Q: What does DFT (PBEsol) give for BaSrCuO3 (Imm2) (-2.25% equibiaxial strain in (001))?
A: The longest O bond length in the first coordination shell is 1.975 Å and the strain component in the direction normal to (001) is 1.639 %.

Q: What does DFT (PBEsol) give for KLaRu2O6 (Amm2) (+3% biaxial strain in the (001) plane)?
A: The longest O bond length in the first coordination shell is 2.080 Å and the strain component in the direction normal to (001) is -2.977 %.

Task: estimate the DFT (PBE) result for CdZn2O3 (Cm) (+1.5% uniaxial deformation along [100]).
Answer: longest O bond length in the first coordination shell 2.232 Å and average Poisson strain -0.561 %

Q: What does DFT (PBEsol) give for K3TaNb2O9 (Cm) (-2% equibiaxial strain in (100))?
A: The longest O bond length in the first coordination shell is 2.117 Å and the strain component in the direction normal to (100) is 1.562 %.

Q: What does r2SCAN meta-GGA give for ordered PbZr0.5Ti0.5O3 (Pmm2) (-1% equibiaxial strain in (001))?
A: The longest O bond length in the first coordination shell is 2.105 Å.

Q: What does DFT (PBEsol) give for Ba2LaTaO6 (C2/m) (-1% equibiaxial strain in (001))?
A: The longest O bond length in the first coordination shell is 2.004 Å and the strain component in the direction normal to (001) is 1.029 %.

Q: What does rev-vdW-DF2 give for ordered Sn0.625Ge0.375O (Cm) (at a pressure of 1.5 GPa)?
A: The longest O bond length in the first coordination shell is 2.433 Å and the volume change is -4.193 %.

Task: estimate the r2SCAN meta-GGA result for ordered Mg0.25Zn0.75O (Cc) (-2% equibiaxial strain in (001)).
Answer: longest O bond length in the first coordination shell 1.986 Å and strain component in the direction normal to (001) 2.224 %

Task: estimate the DFT (PBE) result for ordered Ba0.5Sr0.5RuO3 (Amm2) (+1.5% equibiaxial strain in (100)).
Answer: longest O bond length in the first coordination shell 2.094 Å and strain component in the direction normal to (100) -0.836 %

Q: What does DFT (PBEsol) give for Bi4NO4Br (C2/m) (-4.5% uniaxial deformation along [010])?
A: The longest O bond length in the first coordination shell is 2.464 Å and the average Poisson strain is 1.446 %.

Q: What does DFT (PBE) give for TiRuO4 (Cmmm)?
A: The longest O bond length in the first coordination shell is 2.009 Å.

Q: What does DFT (PBEsol) give for HfTiO2S2 (Cmmm) (at 8 GPa)?
A: The longest O bond length in the first coordination shell is 2.075 Å and the volume change is -4.729 %.

Task: estimate the DFT (PBEsol) result for LaPb2TaO6 (C2/m) (+3% biaxial strain in the (001) plane).
Answer: longest O bond length in the first coordination shell 2.019 Å and strain component in the direction normal to (001) -4.498 %

Task: estimate the DFT (PBEsol) result for sodium metasilicate (Cmc21) (-1% equibiaxial strain in (010)).
Answer: longest O bond length in the first coordination shell 1.691 Å and strain component in the direction normal to (010) 0.825 %

Task: estimate the DFT (PBEsol) result for Sn2HfTiO6 (Amm2) (-1.2% uniaxial strain along [001]).
Answer: longest O bond length in the first coordination shell 2.193 Å and average Poisson strain 0.262 %

Q: What does DFT (PBEsol) give for sinoite (disilicon dinitride oxide) (-1% uniaxial deformation along [001])?
A: The longest O bond length in the first coordination shell is 1.634 Å and the average Poisson strain is 0.122 %.

Task: estimate the DFT (PBEsol) result for mullite-type Bi2Al4O9 (-2% equibiaxial strain in (001)).
Answer: longest O bond length in the first coordination shell 2.171 Å and strain component in the direction normal to (001) 1.198 %

Q: What does DFT (PBEsol) give for orthorhombic lanthanum titanium trioxide (-0.75% equibiaxial strain in (001))?
A: The longest O bond length in the first coordination shell is 2.002 Å and the strain component in the direction normal to (001) is 0.815 %.

Q: What does DFT (PBE) give for ordered Sn0.75Si0.25O2 (Cmmm)?
A: The longest O bond length in the first coordination shell is 2.072 Å.

Q: What does DFT (PBE) give for polar orthorhombic zirconia (+1% equibiaxial strain in (100))?
A: The longest O bond length in the first coordination shell is 2.308 Å and the strain component in the direction normal to (100) is -0.673 %.

Q: What does DFT (PBEsol) give for PtHgO2 (P21/c) (-2% uniaxial strain along [010])?
A: The longest O bond length in the first coordination shell is 2.139 Å and the average Poisson strain is 0.797 %.

Task: estimate the DFT (PBEsol) result for CaFeSi2O6 hedenbergite (-1% equibiaxial strain in (100)).
Answer: longest O bond length in the first coordination shell 1.690 Å and strain component in the direction normal to (100) 0.740 %

Q: What does r2SCAN meta-GGA give for ordered SnZr0.5Ti0.5O3 (Pmm2) (+1.5% uniaxial deformation along [010])?
A: The longest O bond length in the first coordination shell is 2.144 Å and the average Poisson strain is -0.643 %.

Q: What does DFT (PBEsol) give for Mo2O3S3 (C2/m) (at 5 GPa)?
A: The longest O bond length in the first coordination shell is 1.867 Å and the volume change is -3.305 %.

Q: What does DFT (PBEsol) give for magnesium titanate (C2/m) (+4.5% equibiaxial strain in (001))?
A: The longest O bond length in the first coordination shell is 2.596 Å and the strain component in the direction normal to (001) is -3.905 %.

Task: estimate the DFT (PBEsol) result for CaFe2O4 (Cmcm) (+1% uniaxial strain along [001]).
Answer: longest O bond length in the first coordination shell 2.084 Å and average Poisson strain -0.213 %

Q: What does r2SCAN meta-GGA give for Mg2CdZn3O6 (Pmmm) (+0.8% equibiaxial strain in (001))?
A: The longest O bond length in the first coordination shell is 2.303 Å and the strain component in the direction normal to (001) is -0.570 %.

Q: What does DFT (PBEsol) give for Zr4O7Te (Pmm2) (-2.4% uniaxial strain along [010])?
A: The longest O bond length in the first coordination shell is 2.261 Å and the average Poisson strain is 0.576 %.

Task: estimate the DFT (PBEsol) result for orthorhombic perovskite barium titanate (+2.4% equibiaxial strain in (001)).
Answer: longest O bond length in the first coordination shell 2.035 Å and strain component in the direction normal to (001) -1.054 %

Task: estimate the r2SCAN meta-GGA result for lithium ditungstate (P-1) (+2% equibiaxial strain in (001)).
Answer: longest O bond length in the first coordination shell 2.157 Å and strain component in the direction normal to (001) -1.965 %

Task: estimate the DFT (PBEsol) result for Ta2O4S (C2/m) (at a pressure of 1.5 GPa).
Answer: longest O bond length in the first coordination shell 1.928 Å and volume change -1.296 %

Q: What does DFT (PBEsol) give for gallium vanadate (Cmmm) (at a pressure of 10 GPa)?
A: The longest O bond length in the first coordination shell is 1.995 Å and the volume change is -4.421 %.